First-principles data

Within DFT-r2SCAN, the Co3Al2B2 (100) surface in Cmmm, #65 (4.4-Å-thick slab) is found to have a DOS near E_F (about ±0.2 eV) of 0.499 states/eV per atom, a spin polarization near the Fermi level of -20.03 % and a max. atomic spin moment m_s of 1.486 μ_B.
the Hf2IrSi2 (100) surface in P4/mbm, #127 (9.3-Å-thick slab) was studied in DFT-HSE06 (remark: doubtful), where its DOS near E_F (about ±0.2 eV) equals 0.296 states/eV per atom.